Simulation summary

1. CsBC$_2$F$_8$ (P2$_1$/m, monoclinic): r²SCAN 5p orbital population per Cs atom (occupied states) 6.0, barycentre of the filled part of the Cs 5p band referenced to the valence band edge E$_v$ -5.40 eV, 2p orbital population per B atom (occupied states) 1.4, barycentre of the filled part of the B 2p band referenced to the valence band edge E$_v$ -4.51 eV, 2p orbital population per C atom (occupied states) 1.7, barycentre of the filled part of the C 2p band referenced to the valence band edge E$_v$ -6.61 eV
2. In$_5$Te (Cmmm, orthorhombic): r²SCAN 5p orbital population per Te atom (occupied states) 4.1, Te 5p-band center vs. E$_F$ (occupied states) -3.04 eV